## SrGa2 [P6/mmm]
DFT-PBEsol results
volume: 25 Å^3/atom

## Li<sub>2</sub>HfMoO<sub>6</sub> [R3]
DFT-PBE results
formation energy per atom: -2.5 eV atom⁻¹

## Hf3Zr2S3Se7 [P3m1], -1.5% biaxial strain in the (0001) plane
MACE-MPA-0+D3(BJ) (machine-learned potential) results
total energy per atom referenced to zero strain: 4.713 meV/atom
⟨σ<sub>∥</sub>⟩ (tension positive): -2.216 GPa

## Ru2Co2CuAl3 [P2/m]
DFT (LDA) results
D(E) averaged from about 0.2 eV below to about 0.2 eV above E<sub>F</sub>: 0.985 states/eV per atom

## PdNiGe<sub>2</sub> [Pmn2<sub>1</sub>]
SevenNet-0 (machine-learned potential) results
formation energy per atom: -0.3 eV atom⁻¹

## Tl<sub>2</sub>InGaF<sub>6</sub> [Fm-3m]
PET-OMat-S (machine-learned potential) results
volume: 19 Å^3/atom

## PrOCl (praseodymium oxychloride) [P4/nmm]
DFT (LDA) results
cell parameter a: 3.917 Å
cell length c: 6.682 Å
ρ: 6.231 g/cm3
mean nearest-neighbour distance: 2.535 Å
shortest O–neighbor distance in the first coordination shell: 2.292 Å
distance from oxygen to the furthest atom in its first coordination sphere: 2.292 Å
experiment: a = 4.04, c = 6.79 Å (PbFCl type)

## Ni<sub>2</sub>GeSi [P2<sub>1</sub>/m], (001) plane strained biaxially by +1.2%
DFT-PBEsol results
D(E) averaged from about 0.2 eV below to about 0.2 eV above E<sub>F</sub>: 0.262 states/eV per atom
total energy per atom referenced to zero strain: 3.050 meV/atom
⟨σ<sub>∥</sub>⟩ (tension positive): 3.237 GPa

## SnGe3Se4, sheet
rSCAN results
remark: doubtful: it relaxed to a cell whose proportions differ from the given one's by over 8%
theoretical minimum direct band gap: 1.796 eV

## CsTe2Se6 [R-3m]
AM05 results
remark: doubtful: it includes the strain energy of another functional's geometry
formation energy per atom: -0.1 eV atom⁻¹

## Ca<sub>3</sub>Mg<sub>3</sub>N<sub>4</sub> [P2/m]
DFT-PBE results
lowest zone-center optical phonon frequency (negative if imaginary): 57.89 1/cm

## PtSi<sub>5</sub>C<sub>5</sub>Sn [P3m1], +2.4% strain applied along the [1-100] axis
DFT-PBEsol results
volume: 12 Å^3/atom

## Pt<sub>2</sub>AgCu<sub>5</sub> [Cmmm], (010) plane strained biaxially by -0.75%
EAM (force field) results
volume: 13 Å^3/atom

## Al<sub>2</sub>NP [R3m]
PBE+D3(BJ) results
volume: 15 Å^3/atom

## SnGe<sub>4</sub>S<sub>5</sub> [Cm]
DFT-PBEsol results
average of the 6 shortest interatomic distances from the S site: 2.735 Å

## TiTaN<sub>2</sub> [P4/mmm]
DFT-PBE results
remark: doubtful
mean carrier speed at the Fermi energy: 7.740 10⁵ m/s